First-principles data

formula; space group; system; method; remark; work function [eV]
Zr2WGe2; P4/mbm; (100) surface, 10.2 Å film; GGA-PBEsol; -; 4.0
LaYBi; P4/nmm, No. 129; (100)-oriented surface, slab thickness = 4.6 Å; r²SCAN; -; 3.0
PtPd2Al; I4/mcm, No. 140; (101)-oriented surface, slab thickness = 4.4 Å; r²SCAN; -; 5.1
Ga6Te5Se; -; germanium on the gallium site (site 2 of 6) in a sheet, on 1 of 18 sublattice sites; r²SCAN; doubtful; 4.2
KRh2P2; I4/mmm, No. 139; (101)-oriented surface, slab thickness = 11.1 Å; vdW-DF-cx; -; 4.2
Y2IrNi; Amm2, No. 38; (010)-oriented surface, slab thickness = 7.7 Å; GGA-PBEsol; -; 3.3
V4MoIr5; P4/mmm, No. 123; (110)-oriented surface, slab thickness = 3.9 Å; r²SCAN; -; 4.7
MgRh3In2; P4/mmm, No. 123; (110)-oriented surface, slab thickness = 6.7 Å; TM; -; 4.5